formula  functional  remark  result
film of InAs (110) on Dy$_{2}$O$_{2}$Te (103)  r2SCAN+rVV10 with HSE06 band edges  4f levels left out  VBO (InAs relative to Dy$_{2}$O$_{2}$Te) 0.33 eV; CBO (InAs relative to Dy$_{2}$O$_{2}$Te) -1.05 eV
I41/amd TbPO4(100) on P63/mmc MoTe2(0001)  r2SCAN+rVV10 with HSE06 band edges  4f levels left out  VBO (TbPO$_{4}$ relative to MoTe$_{2}$) -3.49 eV; CBO (TbPO$_{4}$ relative to MoTe$_{2}$) 3.21 eV
film of InGaAs$_{2}$ (001) [zincblende (100)] on BaGeO$_{3}$ (001)  r2SCAN+rVV10 with HSE06 band edges  -  VBO (InGaAs$_{2}$ relative to BaGeO$_{3}$) 3.75 eV; CBO (InGaAs$_{2}$ relative to BaGeO$_{3}$) -1.19 eV
Pbca HfO2(010) on P3221 SiO2(10-10)  r2SCAN+rVV10 with HSE06 band edges  -  VBO (HfO$_{2}$ relative to SiO$_{2}$) 0.51 eV; CBO (HfO$_{2}$ relative to SiO$_{2}$) -1.34 eV
film of ZnGeAs$_{2}$ (110) on AlInP$_{2}$ (100) [zincblende (110)]  r2SCAN+rVV10 with dielectric-dependent hybrid r2SCAN band edges  not checked against measurements  VBO (ZnGeAs$_{2}$ relative to AlInP$_{2}$) 0.83 eV; CBO (ZnGeAs$_{2}$ relative to AlInP$_{2}$) -0.56 eV
film of RbLaO$_{2}$ (0001) on rhombohedral MoS$_{2}$ (0001)  r2SCAN+rVV10 with HSE06 band edges  -  VBO (RbLaO$_{2}$ relative to MoS$_{2}$) 0.45 eV; CBO (RbLaO$_{2}$ relative to MoS$_{2}$) 3.79 eV
film of BaHCl (101) on V$_{2}$MoO$_{8}$ (010)  r2SCAN+rVV10 with HSE06 band edges  -  VBO (BaHCl relative to V$_{2}$MoO$_{8}$) 1.14 eV; CBO (BaHCl relative to V$_{2}$MoO$_{8}$) 3.62 eV
film of Na$_{2}$Se (111) on ScCl$_{3}$ (0001)  r2SCAN+rVV10 with HSE06 band edges  -  VBO (Na$_{2}$Se relative to ScCl$_{3}$) 4.04 eV; CBO (Na$_{2}$Se relative to ScCl$_{3}$) 1.83 eV
film of bixbyite-type Pr$_{2}$O$_{3}$ (110) on InGaP$_{2}$ (112) [zincblende (110)]  r2SCAN+rVV10 with HSE06 band edges  4f levels left out  VBO (Pr$_{2}$O$_{3}$ relative to InGaP$_{2}$) -2.42 eV; CBO (Pr$_{2}$O$_{3}$ relative to InGaP$_{2}$) 0.85 eV
P-4m2 CdZnTe2(001) [zincblende (100)] on F-43m ZnTe(100), fit 2  r2SCAN+rVV10 with HSE06 band edges  not checked against measurements  VBO (CdZnTe$_{2}$ relative to ZnTe) -0.02 eV; CBO (CdZnTe$_{2}$ relative to ZnTe) -0.53 eV
P42/mnm MgF2(110) on I-42d CdSiAs2(101)  r2SCAN+rVV10 with HSE06 band edges  -  VBO (MgF$_{2}$ relative to CdSiAs$_{2}$) -6.47 eV; CBO (MgF$_{2}$ relative to CdSiAs$_{2}$) 1.71 eV
film of KCuO$_{2}$ (110) on HfS$_{2}$ (0001)  r2SCAN+rVV10 with HSE06 band edges  -  VBO (KCuO$_{2}$ relative to HfS$_{2}$) 0.33 eV; CBO (KCuO$_{2}$ relative to HfS$_{2}$) 1.42 eV